Within unimolecular rate theory on ωB97M-V//PBE0-D3(BJ), gaseous Al(CH3CH(CH3)O)(C2H5)2 (10 Pa in 100 Pa N$_2$) (remark: this method missed its lab check on main-group rates) is found to have a log10 of the total one-step unimolecular decomposition rate in s⁻¹ (100 °C) of -8.9, a log10 of the total one-step unimolecular decomposition rate in s⁻¹ (200 °C) of -4.2, a log10 of the total one-step unimolecular decomposition rate in s⁻¹ (300 °C) of -1.2, a log10 of the total one-step unimolecular decomposition rate in s⁻¹ (400 °C) of 1.0 and a temperature at which the total one-step unimolecular decomposition rate reaches 0.01 s⁻¹ of 270 °C.
An O atom (bonded to 2 In, 1 Ga and 1 Zn; 2.71 Å from the defect) at an O vacancy holding one H (charge -1; as H on metal; the missing O was bonded to 1 In, 1 Ga and 1 Zn; nearest metals Zn at 2.0 Å, In at 2.1 Å, Ga at 2.2 Å, Ga at 2.6 Å and Ga at 2.9 Å) in amorphous InGaZnO$_4$ (a-InGaZnO$_4$) was studied in r2SCAN (remark: not checked against measurements; a learned potential made the glass; it may ionize in a larger cell; metals trap two of the electrons, and in HSE06 such forms are almost never as stable as charge +1; without the cell's charged background, about 0.2 eV higher per unit of positive charge; with the core hole its sign may differ), where its initial-state O 1s binding-energy shift (relative to its element's mean in the defect-free film) equals 0.03 eV and its initial-state O 1s binding-energy shift (relative to the same atom without the defect) equals 0.02 eV.
gaseous HfCp2(OMe)⁻ (singlet, anion of: bis(cyclopentadienyl)(methoxo)hafnium) was studied in PBE0-D3(BJ)//ωB97X-D3(BJ) (remark: more diffuse functions might bind the anion more; the ion is at best metastable), where its electronic energy of the triplet relative to the singlet equals 0.34 eV.
Within r2SCAN+rVV10, HfBr$_4$ adsorbate on the unpassivated Ta-terminated θ-TaN(0001) surface (molecular adsorption, coverage 1.12 nm⁻²) (remark: partly dissociated, with a bond stretched by over 18%; the surface is metastable, as it has a lower form; at best metastable, as a reacted form is lower in r2SCAN+rVV10) is found to have a net Bader charge on the adsorbate of -1.38 e and a work function change on adsorption of -1.00 eV.
Within HSE06 ΔSCF on r2SCAN+rVV10 geometries, a surface O atom (bonded to H and Si, and to Hf of the adsorbate; level with the adsorbate-free surface's top heavy atom) beside the adsorbed product of the step Hf-O-H* + SiCl4 → Hf-O-SiCl3* + HCl (earlier: HfCl4 binds at O-H and loses Cl as HCl, then H2O replaces the grafted group's Cl with OH, releasing HCl (three times)) on (101) surface of α-cristobalite SiO$_2$ with a single-silanol density of 4.9 nm⁻² (adsorption density 0.61 nm⁻²) (remark: its lab check passed, but had no case like this; the product may have lower forms) is found to have a core-level O 1s binding energy (from the vacuum level of the adsorbate-free surface, calibrated to one measured line) of 539.77 eV and a core-level O 1s binding-energy shift (relative to the substrate's own line) of 1.82 eV.
Within r2SCAN with semicore states, an O atom (bonded to 3 Zn at 1.81 to 1.91 Å) in amorphous GaZnO_x (Ga/Zn = 2/1) (defect-free, melt-quenched sample 2) (remark: such values missed their lab check; a learned potential made the glass) is found to have a quadrupole coupling C_Q of ¹⁷O of 5.23 MHz.
Within PBEsol ΔSCF on r2SCAN+rVV10 geometries, a C atom (bonded to H, 2 C and Zr; one of 5 alike) of gaseous (cyclopentadienyl)tris(dimethylamido)zirconium (ZrCp(NMe2)3) (free molecule) (remark: its lab check passed, but lacked some of these elements) is found to have a core-level C 1s binding energy (from the vacuum level, calibrated to one measured line) of 289.90 eV and a core-level C 1s binding-energy shift (relative to C bonded to 4 H in gaseous CH4) of -0.94 eV.
Substitutional Fe in germanium-I (M$_{tot}$ = 5 μ_B at q = -1, M$_{tot}$ = 4 μ_B at q = -2) was studied in HSE06 (remark: such energies were too low in their lab check), where its vertical emission energy if radiative (electron capture at charge -1) equals 0.26 eV, its vertical photoionization energy (electron release from charge -2) equals 0.34 eV, its vertical emission energy if radiative (hole capture at charge -2) equals 0.46 eV and its vertical photoionization energy (hole release from charge -1) equals 0.53 eV.
Within ωB97M-V//PBE0-D3(BJ), gaseous VCl4 is found to have a ground-state spin multiplicity of 2.
Within ωB97M-V//r2SCAN+rVV10, the reaction O-H* + O-MoO2Cl* → (O)2MoO2* + HCl (later ligand exchange; following O-H* + MoO2Cl2 → O-MoO2Cl* + HCl; the grafted Mo is bonded to two O of the surface) on hydroxylated HfO$_2$ (monoclinic) ($\bar{1}$11), 2.3 terminal + 2.3 bridging OH/nm^2 (1.31 nm² surface cell) (remark: r2SCAN+rVV10 missed its lab check on barriers; a higher saddle may lie on the way; a lower path may exist; the saddle may be that of another motion) is found to have an activation barrier of 3.22 eV and a reverse barrier (from an intermediate) of 0.49 eV.
Within PW6B95-D3(BJ)//ωB97X-D3(BJ), the product complex of the gas-phase reaction Si(CH3)2(N(CH3)2)2 + Si(NH2)(OSiH3)3 → Si(CH3)2(N(CH3)2)(NHSi(OSiH3)3) + HN(CH3)2 (singlet; second reactant: a molecular model of an amino group on oxide; surface modeled: silicon oxynitride) (remark: not checked against measurements) is found to have an enthalpy at 298 K relative to the separated reactants of -63.6 kJ/mol.
Within TASK, H_i near the SiO$_2$/4H-SiC interface, polar (0001) and (000-1) faces (1.6 Å into the amorphous SiO2 from interface 1, the Si face, (0001), of 4H-SiC against SiO2, bonded to 1 O at charge +1, bonded to 1 Si at charge -1) (remark: one site in one model; the H stays a proton, with its electrons on the stack's own atoms; its depth differs with its charge; the same calculation in HSE06 missed its lab check) is found to have an effective correlation energy U (charge 0) of -2.05 eV.
The reaction C6H6O3P* + H* → PhPO3H2 at a full inhibitor layer of phenylphosphonic acid (bound by PhPO3H2 + OH* → PC6H6O3* + H2O; 3.6 per nm²) on amorphous Al2O3 with 7.2 OH per nm² (1.11 nm² cell) was studied in rev-vdW-DF2//r2SCAN+rVV10 (remark: r2SCAN+rVV10 missed its lab check on layers' densities and losses; one patch of a glass that a learned potential made; the saddle may be that of another motion; the slab has a lower form), where its activation barrier equals 1.64 eV.
Within B3LYP-D4/C-PCM, the second transition state in the aqueous cleavage of the Sn-O bond of Sn(OH)3-OSi(OH)3 (a cluster model of a silicate of Sn) by H3PO4 (3 further explicit waters, etchant at 1 mol/L, a path on which the metal first binds the new group; at this point: 2 H transfers) is found to have a Sn-O distance (bond to the leaving group) of 2.168 Å and a magnitude of the imaginary frequency of 626 cm-1.
The reaction H* + H* → H2(g) (recombinative desorption) at the two atoms of one dimer (Ge-H and Ge-H) on otherwise clean Si(001)-2×1, with its top two layers of Ge (2.36 nm² cell) was studied in rev-vdW-DF2//r2SCAN+rVV10 (remark: not checked against measurements; other bonds change too; the surface rearranged as it relaxed), where its reaction energy (to the separated products) equals 0.81 eV, its reaction energy (to the adsorbed products, before desorption) equals 0.74 eV and its desorption energy of the gaseous product equals 0.07 eV.
an extra molybdenum atom in porous organosilicate glass (SiCOH) with a 2:3 methyl-to-Si ratio (q = +1, E$_F$ = E$_g$/2 above the VBM, average of the lowest-energy sites of all cells) was studied in PBEsol on r2SCAN geometries (remark: not checked against measurements; the glass is a bond-switching model), where its solution energy (against bulk Mo) equals 5.15 eV and its solution energy (against a free Mo atom) equals -1.97 eV.
Within RPBE on rescaled rev-vdW-DF2 geometries, subsurface interstitial O under the Si-terminated CoSi2(111) surface (the most weakly bound atom of an adsorbed layer of 4.0 O atoms/nm² (2 per cell), with the others left on the surface, most stable site 2.58 to 5.16 Å deep) (remark: the same calculation in rev-vdW-DF2 missed its lab check on pure metals; the thin clean slab is slightly more stable with its upper planes slid; a whole plane shifted sideways, so it may depend on the slab's size) is found to have an energy relative to O on the surface of 1.50 eV.
Within PBEsol on HSE06 geometries, C on O's site with added H (charge +4; spin moment 1 μB; 0.4 Å into the amorphous InGaZnO4 from the interface; nearest its centre are C at 0.5 Å, H at 0.5 Å and O at 1.6 Å) in a stack of Al$_2$O$_3$ on InGaZnO$_4$ (both amorphous) (remark: atoms' shifts narrowly missed their lab check; one small model of the interface; includes a wider rearrangement of the stack; atoms move off their sites; a lower structure may be missing) is found to have an initial-state O 1s binding-energy shift caused by the defect (one atom 1.6 Å from the defect's centre) of 1.99 eV, an initial-state O 1s binding-energy shift caused by the defect (one atom 1.7 Å from the defect's centre, the lower in value of 2 sorts there) of 1.45 eV, an initial-state O 1s binding-energy shift caused by the defect (one atom 1.7 Å from the defect's centre, the higher in value of 2 sorts there) of 1.91 eV, an initial-state O 1s binding-energy shift caused by the defect (one atom 2.6 Å from the defect's centre) of 0.64 eV, an initial-state Al 2p binding-energy shift caused by the defect (one atom 2.7 Å from the defect's centre) of 0.91 eV and an initial-state O 1s binding-energy shift caused by the defect (one atom 2.8 Å from the defect's centre) of 0.66 eV.
Within ωB97X-D3(BJ), the transition state of the gas-phase silylation Zn(C2H5)2 + SiHCl3 → Zn(SiCl3)(C2H5) + C2H6 (singlet path) is found to have a Zn-C distance (breaking bond) of 2.13 Å, a Zn-C Mayer bond order (breaking bond) of 0.59, a H-Si distance (breaking bond) of 1.85 Å, a H-Si Mayer bond order (breaking bond) of 0.53, a Zn-Si distance (forming bond) of 2.99 Å and a Zn-Si Mayer bond order (forming bond) of 0.00.
aqueous Si–H oxidation of Si(OH)$_3$-H with H$_2$O$_2$ as the oxidant (3 additional explicit water molecules, 1 M etchant, stepwise oxidation, alternative to the lowest pathway found) was studied in PBE0-D3(BJ)/SMD//B3LYP-D4 (remark: this method missed its lab check), where its Gibbs energy barrier at 25 °C (largest rise from the reactants or any minimum reached first) equals 107.9 kJ/mol.
the gas-phase dissociative electron attachment e⁻ + BMe2(NH3) → BMe(NH3) + CH3⁻ was studied in CCSD(T)//ωB97X-D3(BJ) (remark: not checked against measurements), where its thermochemical threshold energy at 0 K equals 3.54 eV.
Within rev-vdW-DF2, substitutional As on the S site in freestanding 1T-HfS$_2$ monolayer (remark: such values missed their lab check) is found to have a transition level above valence band (+2/+1) of -0.03 eV, a transition level below conduction band (+2/+1) of 1.25 eV, a transition level relative to the vacuum level (+2/+1) of -6.55 eV, a transition level above valence band (+1/0) of 0.24 eV, a transition level below conduction band (+1/0) of 0.98 eV and a transition level relative to the vacuum level (+1/0) of -6.28 eV.
Within ωB97X-D3(BJ), gaseous CoOF2⁻ (quintet, anion of: difluorooxocobalt) is found to have a harmonic wavenumber (mode 1 of 6 in ascending order) of 160 cm-1, a harmonic wavenumber (mode 2 of 6 in ascending order) of 181 cm-1, a harmonic wavenumber (mode 3 of 6 in ascending order) of 192 cm-1, a harmonic wavenumber (mode 4 of 6 in ascending order) of 523 cm-1, a harmonic wavenumber (mode 5 of 6 in ascending order) of 542 cm-1 and a harmonic wavenumber (mode 6 of 6 in ascending order) of 870 cm-1.
Within PBE0-D3(BJ), the gas-phase reaction W(OiPr)6 → W(OH)(OiPr)5 + propene (remark: not checked against measurements) is found to have a reaction enthalpy at 298 K of 84.8 kJ/mol and a reaction entropy at 298 K and 1 bar of 211 J/(mol K).